First-principles data

Formula & Case & Theory & Remark & Classical capture barrier from the configuration-coordinate curves (hole capture at charge +2) [eV] & Marcus capture barrier (hole capture at charge +2) [eV] \\
\hline
monoclinic hafnium dioxide & V(O)-Hᵢ pair, 3-fold Hf-coordinated O site, mean distance 2.08 Å, total magnetic moment 0 μB for q = +3 and 1 μB for q = +2 & DD-r2SCAN & one charge is never the lowest (negative U); the pair isn't bound at some charges; the host also self-traps holes; such barriers missed their lab check, and real ones can be far lower & 1.61 & 1.34 \\